Compound & System & Theory & Remark & Thermodynamic energy threshold E$_{thr}$ at 0 K [eV] \\
\hline
gas-phase ion-pair dissociation e⁻ + ZrOBr$_{2}$ → ZrOBr⁺ + Br⁻ + e⁻ & - & PBE0-D3(BJ)//ωB97X-D3(BJ) & not checked against measurements & 8.26 \\
gas-phase ion-pair formation e⁻ + GaCl(NEt2) → GaCl⁻ + NEt2⁺ (rearranged) + e⁻ & - & B2GP-PLYP-D3(BJ)//ωB97X-D3(BJ) & not checked against measurements & 5.82 \\
the gas-phase dissociative ionization e⁻ + Sb(iPr)Cl2 → SbCl2 + iPr⁺ + 2 e⁻ & - & CCSD(T)//ωB97X-D3(BJ) & not checked against measurements & 9.75 \\
gas-phase dissociative electron attachment e⁻ + AlCl2(OEt) → AlCl2 + OEt⁻ & - & B2GP-PLYP-D3(BJ)//ωB97X-D3(BJ) & not checked against measurements & 3.25 \\
gas-phase ion-pair formation e⁻ + C4F10 → n-C3F7⁻ + CF3⁺ + e⁻ & parent molecule: decafluorobutane & r2SCAN-D4//ωB97X-D3(BJ) & not checked against measurements & 10.90 \\
gas-phase dissociative electron attachment e⁻ + c-C3H6 → C3H5⁻ (SMILES [CH]1CC1) + H & parent molecule: cyclopropane & ωB97M-V//ωB97X-D3(BJ) & not checked against measurements & 4.26 \\
gas-phase dissociative electron attachment e⁻ + Sb(vinyl)2 → Sb(vinyl)⁻ + C2H3 & - & B2GP-PLYP-D3(BJ)//ωB97X-D3(BJ) & not checked against measurements & 1.56 \\
gas-phase ion-pair formation e⁻ + Sb(iPr)Cl2 → Sb(iPr)Cl⁺ + Cl⁻ + e⁻ & - & PBE0-D3(BJ)//ωB97X-D3(BJ) & not checked against measurements & 7.61 \\